DFT results

Q: What does HISS give for an Al vacancy near the interface of SiO2 on the polar faces of Al0.25Ga0.75N (5.8 Å into the Al0.25Ga0.75N from interface 1, the metal face, (0001), of Al0.25Ga0.75N against SiO2, at a site bonded to 4 N) (remark: one site in one model; the same calculation in HSE06 missed its lab check)?
A: The E_t − E_v (0/-1), Al0.25Ga0.75N is 1.91 eV.

Task: estimate the r²SCAN+rVV10 result for C4F6 (hexafluorobutadiene) adsorbed on bare Pd(111) (coverage 0.95 per nm², intact).
Answer: distortion energy of the surface on adsorption 0.09 eV, E(adsorbate in adsorbed geometry) − E(relaxed free adsorbate) 5.59 eV, interaction energy of adsorbate and substrate frozen in their adsorbed geometries -8.45 eV and ΔE_c,nl on adsorption (nonlocal dispersion term) -0.70 eV

Q: What does LAK on r²SCAN geometries give for C-substituted AlP (F-43m, P-site dopant fraction 6.25%, dopant concentration 1.5×10²¹ cm⁻³) (periodic array of neutral dopants, at the undoped r2SCAN lattice, no spin-orbit coupling) (remark: not checked against measurements)?
A: The Fermi level position below the valence band maximum is 0.195 eV and the E_C − E_F is 2.569 eV.

Task: estimate the r²SCAN+rVV10 result for a shorted capacitor of polar (Pca21) Hf0.5Zr0.5O2 (001) between Ta-ended TaN(111) electrodes (10 cation planes thick, ordered alloy, rock-salt TaN strained to fit the film, abrupt single-domain model, polarization counted from cubic fluorite, at the interface that the polarization points away from) (remark: not checked against measurements; an electrode reconstructed).
Answer: density of atomic contacts across the interface between film-side O and electrode-side Ta 22.7 per nm², smallest interatomic separation between film-side O and electrode-side Ta 2.12 Å, average length of interfacial contacts between O atoms of the film and Ta atoms of the electrode 2.19 Å, density of atomic contacts across the interface between film-side Hf and electrode-side Ta 12.6 per nm², smallest interatomic separation between film-side Hf and electrode-side Ta 2.94 Å and average length of interfacial contacts between Hf atoms of the film and Ta atoms of the electrode 3.47 Å

Q: What does r²SCAN on HSE06 geometries give for Hf on Al's site next to Zn on Al's site in wurtzite AlN [P63mc] (charge +1, spin 1/2, about Cs symmetry, nucleus: N with 3 Al at 1.90 Å and 1 Zn at 2.19 Å, with the most spin)?
A: The ¹⁴N NQCC is 4.76 MHz and the Voronoi spin population of the atom is 0.523 electrons.

Task: estimate the HSE06 on r²SCAN+rVV10 geometries result for planar-constrained hexagonal h-ZnO with 8.33% of the cations replaced by Co (stress-free, one quasi-random Zn44Co4O48 cell) (remark: not checked against measurements; a structure has almost no gap, so the k-mesh may be too coarse).
Answer: ΔE relative to wurtzite 133.2 meV per formula unit

Task: estimate the RPBE on r²SCAN+rVV10 geometries result for a short-circuited metal-insulator-metal stack (metal: Pt(111), insulator: wurtzite Al0.67Sc0.33N(0001)) (8 cation planes thick, ordered alloy with zigzag chains of the rarer cation, fcc Pt strained to fit the film, abrupt single-domain model, polarized from bottom to top, with one added H atom in the layer of cation plane 2 from the bottom, one per 55 Å², neutral cell) (remark: not checked against measurements).
Answer: formation energy of the inserted hydrogen atom relative to H2 at 0 K, uncorrected 0.29 eV

Task: estimate the r²SCAN+rVV10 result for indium-doped HfO2, antipolar orthorhombic phase (Pbca), 6.25% of cation sites doped, 1.56% of oxygen sites vacant as compensation (clamped to the polar phase's (111) plane at 0% biaxial strain, in its own lowest orientation, one quasi-random Hf30In2O63 cell).
Answer: volume per cation 33.07 Å3 and average biaxial film stress σ_f (compressive negative) 0.3 GPa

Task: estimate the r²SCAN+rVV10 result for the band of the bend of OH bonded to two Hf (the 2nd highest in wavenumber of 3 such; 3 modes per cell) at the reacting site before the step O-H* + MoO2Cl2 → O-MoO2Cl* + HCl on hydroxylated m-HfO2(001) with 7.6 bridging OH/nm² (1.1 nm² cell) (remark: such values missed their lab check in r2SCAN+rVV10).
Answer: intensity-weighted centroid of the harmonic frequencies 721 cm-1 and harmonic frequency of the deuterated isotopologue (D replacing H) 550 cm-1

Task: estimate the LAK with a full core hole on r²SCAN geometries result for an O atom (of a hydroxyl; neighbours In at 2.15 Å (which has 6 O), In at 2.16 Å (5 O); H at 1.005 Å; 1.01 Å from the defect) at interstitial H (charge +1; as a hydroxyl; nearest metals Zn at 2.2 Å, In at 2.5 Å, In at 2.7 Å, Zn at 2.8 Å and Zn at 2.9 Å) in amorphous In-Zn oxide (In:Zn = 1:2) (1 eV broadening, energy scale calibrated to ZnO's measured peak) (remark: not checked against measurements; a learned potential made the glass).
Answer: O K-edge σ_abs at peak 1 of 2 0.74 Mb and peak absorption cross section at the oxygen K edge (2nd peak out of 2) 1.40 Mb

Task: estimate the detailed balance with unit sticking on r²SCAN+rVV10//rev-vdW-DF2 result for MoO2Br2 adsorbed on tetragonal MoSi2(110) with mixed Mo/Si termination (remark: the same calculation in rev-vdW-DF2 missed its lab check on binding energies).
Answer: log10(k_des/s⁻¹) at 200 °C -25.5, log10(k_des/s⁻¹) at 300 °C -17.8 and log10(k_des/s⁻¹) at 400 °C -12.5

Task: estimate the HSE06 result for Sr incorporated on the Li sublattice in trigonal lithium niobate.
Answer: shortest Sr–O bond length, q = +1 2.28 Å, off-center displacement of Sr (charge state +1) 0.48 Å, shortest Sr–O bond length, q = 0 2.28 Å and off-center displacement of Sr (charge state 0) 0.52 Å

Task: estimate the TASK on r²SCAN geometries result for Si3Ge:N (P-4m2, [N] = 1.9×10²⁰ cm⁻³, 1.56% of Ge sites) (ordered alloy, periodic array of neutral dopants, at the undoped r2SCAN lattice, site symmetry m, no spin-orbit coupling) (remark: not checked against measurements; another form is close in energy, and other methods may prefer it).
Answer: net magnetic moment per dopant 1 μ_B, site-projected magnetic moment of N 0.05 μ_B and magnetization on the sites adjacent to N 0.28 μ_B

Q: What does ωB97X-D3(BJ) give for the reactant complex of the gas-phase ligand exchange Sc(C2H5)Br2 + Zn(C2H5)2 → Sc(C2H5)2Br + Zn(C2H5)Br (singlet)?
A: The Mayer bond order for the additional inter-reactant Sc-H bond is 0.13, the r(C–Zn) for the extra bond linking the two reactants is 2.22 Å, the Mayer bond order for the additional inter-reactant C-Zn bond is 0.45 and the net Hirshfeld charge on the first reactant moiety is -0.13 e.

Task: estimate the rev-vdW-DF2 result for SiCl2 on the Si-terminated (110) surface of Mo3Si precovered with 8.9 C/nm² (1.35 nm² cell) (remark: the surface itself rearranges; an adsorbed state may be short-lived; may include a further rebuilding of the surface).
Answer: net adsorbate charge (Bader partitioning of the electron density) -0.17 e, adsorption-induced work function change 0.24 eV and highest unscaled harmonic adsorbate frequency ω_max 514 cm-1

Q: What does rev-vdW-DF2//r²SCAN+rVV10 give for the reaction Mg(dmpe)* + 2 Cl* → Mg vacancy + MgCl2(dmpe)(g) (dmpe = 1,2-bis(dimethylphosphino)ethane) at a top Mg atom (originally bonded to 5 Cl) on MgCl2(10-14) (1.56 nm² cell) (remark: not checked against measurements)?
A: The etch product desorption energy is 3.08 eV.

Q: What does harmonic transition-state theory on r²SCAN+rVV10//rev-vdW-DF2 give for the reaction Ir(EtCp)(cod)* → Ir(cyclo[CCH2CH2CHCHCH2CH2CH])(EtCp)* + H* on Ir(111) precovered with 5.6 CO per nm² (1.61 nm² cell, cod: 1,5-cyclooctadiene) (remark: the same calculation in rev-vdW-DF2 missed its lab check on clean surfaces' barriers; the barrier may be too high, as the path starts above the reactants' lowest state; may be too fast, as any rise to the separated fragments isn't counted)?
A: The lg(k_fwd/s⁻¹) at 200 °C is 4.4, the lg(k_fwd/s⁻¹) at 300 °C is 5.8 and the lg(k_fwd/s⁻¹) at 400 °C is 6.8.

Task: estimate the rev-vdW-DF2 with HSE06 band edges result for Pd incorporated on the Zr sublattice in zircon (ZrSiO4) (with the pure elements as reservoirs) (remark: not checked against measurements).
Answer: defect formation enthalpy with the Fermi energy at midgap 11.66 eV and favoured charge state with the Fermi energy at the middle of the band gap -1 e

Q: What does r²SCAN ΔSCF give for an O atom (neighbours Ga at 1.79 Å (which has 4 O), Ga at 1.82 Å (5 O)) in a-Ga2O3 (defect-free, quenched sample 6) (remark: not checked against measurements; a learned potential made the glass)?
A: The oxygen 1s core-level binding energy minus its mean value in the film without defects is -0.81 eV.

Task: estimate the LAK on r²SCAN geometries result for an O atom (bonded to 1 In and 2 Ga at 1.87 to 2.14 Å) in amorphous multicomponent oxide with In, Ga and Zn cations in a mole ratio of 2:3:1 (defect-free, quenched sample 8) (remark: such values missed their lab check; a learned potential made the glass).
Answer: ¹⁷O quadrupole coupling constant (C_Q) 5.16 MHz

Q: What does r2SCAN give for vacancy-mediated Sb diffusion in ruthenium monosilicide (RuSi) [Pm-3m] (starting from Sb on Ru's site and a vacancy of Ru, whose lowest pair has Sb moved to Si's site) (remark: not checked against measurements; an upper bound; activation energies built on it missed their lab check)?
A: The migration barrier in all three dimensions is 3.21 eV and the energy of the highest solute–vacancy exchange transition state above the lowest-energy solute–vacancy pair is 1.16 eV.

Task: estimate the PBEsol result for the Pd solute atom at the (111) surface of copper (Cu) [Fm-3m] (unreconstructed, with the B step (close-packed, with a triangular microfacet), on the vicinal (332) surface with terraces 11.7 Å wide, one Pd per 7.6 Å of step, with Pd in place of a step-edge Cu atom).
Answer: vertical distance above the unrelaxed step edge -0.02 Å, Δx from the unrelaxed step edge (+x towards the lower terrace) -0.02 Å and closest Pd-Cu contact 2.53 Å

Q: What does ωB97X-D3(BJ) give for the activated complex through which SiH(CH3)3 and SiH4 exchange ligands in the gas phase to form SiH2(CH3)2 and SiH3CH3 (singlet path)?
A: The incipient Si–C bond distance is 2.11 Å and the BO_Mayer(Si–C) of the forming bond is 0.60.

Q: What does ωB97X-D3(BJ) give for the gas-phase addition Mo((CH3)3CN)2Cl2 + CH3OH → Mo((CH3)3CNH)((CH3)3CN)(CH3O)Cl2?
A: The Hirshfeld atomic charge q(Mo) in the product is 0.78 e.